monoclinic holmium cobalt germanide (Ho2CoGe2) (C2/m) was studied in r2SCAN meta-GGA, where its average QTAIM atomic volume of Ho equals 17.0 Å3, its average QTAIM atomic volume of Co equals 16.0 Å3 and its average QTAIM atomic volume of Ge equals 23.4 Å3.
Within r2SCAN meta-GGA, tetragonal barium platinum zinc germanide (Ba2PtZn3Ge4) (P-4m2) is found to have an average partial charge on barium by Bader partitioning of 1.24 e, an average partial charge on platinum by Bader partitioning of -0.97 e, an average partial charge on zinc by Bader partitioning of 0.08 e and an average partial charge on germanium by Bader partitioning of -0.44 e.
orthorhombic V-Al-Sn compound V4AlSn (Cmmm) was studied in r2SCAN meta-GGA, where its largest magnetic moment from the spin density integrated over an atomic sphere equals 1.40 Bohr magnetons.
Within r2SCAN+rVV10, NaLiCeBr6 (P-31c) is found to have a hull distance of 4 meV per atom, a cohesive energy of the solid of 3.53 eV per atom and a ρ_calc of 3.99 g cm⁻³.
Within r2SCAN meta-GGA, monoclinic Mg-Pt-In compound Mg4Pt2In3 (C2/m) is found to have a DOS at EF of 0.25 per eV per atom.
tetragonal niobium gallium germanide (Nb5Ga2Ge) (I4/mcm) was studied in r2SCAN meta-GGA, where its bulk resistivity times mean free path along the axis where the product is largest equals 27.7 ×10⁻¹⁶ Ω m².
trigonal cesium copper manganese chloride (CsCuMn2Cl8) (P-3) was studied in r2SCAN+U+rVV10, where its Js equals 0.31 T.
tetragonal Ba-Pd-Al compound BaPdAl3 (I4mm) was studied in r2SCAN meta-GGA, where its DOS at EF equals 0.45 per eV per atom.
tetragonal calcium cobalt gallium germanide (Ca2CoGa4Ge2) (I4/mmm) was studied in r2SCAN meta-GGA, where its real part of the relative permittivity at 633 nm equals 5.4 and its imaginary dielectric function ε2(633 nm) equals 21.
cubic europium indium fluoride (EuInF6) (Fm-3m) was studied in r2SCAN meta-GGA, where its density-of-states mass of conduction electrons equals 6.0 mₑ, its effective density of states for electrons at T = 300 K equals 3.7e+20 cm⁻³, its E(next same-spin CB) − E(lowest CB) equals 4.41 eV, its energy offset to the CBM of the other spin channel equals 3.72 eV, its hole mass equals 15 mₑ and its hole DOS mass mdh equals 15 mₑ.
trigonal lithium calcium chromium fluoride (LiCaCrF6) (P-31c) was studied in r2SCAN+U, where its zz component of the Li electric-field-gradient tensor in its principal axis system equals -0.022 ×10²¹ V/m², its ηQ(Li) equals 0.00, its magnitude of the Li quadrupole coupling constant equals 0.022 MHz, its highest ν_NQR(Li) equals 0.011 MHz, its zz component of the Ca electric-field-gradient tensor in its principal axis system equals -1.06 ×10²¹ V/m² and its ηQ(Ca) equals 0.00.
tetragonal V5SiC2 (I4/mcm) was studied in r2SCAN meta-GGA, where its bulk resistivity times mean free path along the axis where the product is largest equals 17.4 ×10⁻¹⁶ Ω m².
Within r2SCAN+U, orthorhombic CsFePO4·6H2O (Imm2) is found to have a density-of-states mass of conduction electrons of 0.33 mₑ, an effective density of states for electrons at T = 300 K of 4.7e+18 cm⁻³, an E(next same-spin CB) − E(lowest CB) of 0.30 eV, an energy offset to the CBM of the other spin channel of 0.08 eV, a hole DOS mass mdh of 24 mₑ and a valence-band effective DOS at 300 K of 2.9e+21 cm⁻³.
monoclinic Sr-Pd-Al compound Sr2Pd2Al (C2/c) was studied in r2SCAN meta-GGA, where its L* (CIELAB colour) equals 83, its CIELAB red-green coordinate a* equals -3, its CIELAB yellow-blue coordinate b* equals 12 and its C* value in CIELAB color space equals 12.
cubic V-Mn-In compound V6MnIn (Pm-3) was studied in r2SCAN meta-GGA, where its heat of formation equals 0.02 eV per atom.
rhombohedral Mg-Ni-Ga compound Mg2Ni3Ga2 (R-3m) was studied in r2SCAN meta-GGA, where its intraband plasma frequency equals 5.04 eV, its RMS Fermi velocity equals 6.15 ×10⁵ m/s, its ρλ equals 12.2 ×10⁻¹⁶ Ω m², its ωp,min equals 4.70 eV, its plasma frequency along the direction where it is highest equals 5.19 eV and its ρ × λ (best axis) equals 11.7 ×10⁻¹⁶ Ω m².
orthorhombic barium aluminum germanide (Ba2Al3Ge) (Pmm2) was studied in r2SCAN meta-GGA, where its Ba 5d partial density of states at the Fermi level per eV per Ba atom equals 0.73, its Al 3p partial density of states at the Fermi level per eV per Al atom equals 0.39, its Ge 4s partial density of states at the Fermi level per eV per Ge atom equals 0.014 and its Ge 4p partial density of states at the Fermi level per eV per Ge atom equals 0.17.
Within r2SCAN meta-GGA, monoclinic Mg-Ag-Zn compound Mg2Ag3Zn4 (C2/m) is found to have an interband contribution to ε2 at 0.5 eV of 83, an interband contribution to ε2 at 0.75 eV of 40, an interband contribution to ε2 at 1 eV of 32, an interband contribution to ε2 at 1.25 eV of 34, an interband contribution to ε2 at 1.5 eV of 28 and an interband contribution to ε2 at 2 eV of 20.
Within r2SCAN meta-GGA, anatase TiO2 (I41/amd) is found to have a me* in the ab plane of 0.46 mₑ and an electron effective mass along [001] of 4.3 mₑ. Experimentally, it has an electron mass of 1 m_e (anatase, single crystal) and an electron mass of 1 m_e (anatase, approximate).
monoclinic CsPuGeTe3 (P2_1/m) was studied in HSE06 hybrid DFT, where its calculated min. direct gap equals 1.12 eV.
MnPd4Bi (C2/m) was studied in r2SCAN meta-GGA, where its elastic modulus c44 equals 32.7 GPa, its elastic modulus c55 equals 14.6 GPa, its elastic modulus c66 equals 33.5 GPa, its elastic modulus c15 equals 9.8 GPa, its elastic modulus c25 equals -13.7 GPa and its elastic modulus c35 equals -10.9 GPa.
Within r2SCAN meta-GGA, tetragonal Zr-Rh-Sn compound Zr2Rh2Sn (P4/mbm) is found to have an unscreened free-electron (Drude) plasma energy of 3.38 eV, a smallest principal Drude plasma energy ħω_p of 2.74 eV, an energy of the lowest plasmon mode of 15.37 eV, a fraction of incident sunlight absorbed by an opaque specimen of 41 %, a visible light transmittance of a 10 nm film of 21 % and a width of the energy range where the principal components of Re ε differ in sign of 0.00 eV.
Within r2SCAN meta-GGA, cubic Hf-Zr-Rh-Cu compound HfZrRhCu (F-43m) is found to have a reflectance trough wavelength of 460 nm and a R_min at the reflectivity dip of 26 %.
tetragonal Ba-Pd-In-Sn compound BaPd2InSn (P4/nmm) was studied in r2SCAN meta-GGA, where its zz component of the Ba electric-field-gradient tensor in its principal axis system equals 1.57 ×10²¹ V/m², its ηQ(Ba) equals 0.00, its magnitude of the Ba quadrupole coupling constant equals 8.98 MHz, its highest ν_NQR(Ba) equals 4.49 MHz, its zz component of the In electric-field-gradient tensor in its principal axis system equals 0.54 ×10²¹ V/m² and its ηQ(In) equals 0.00.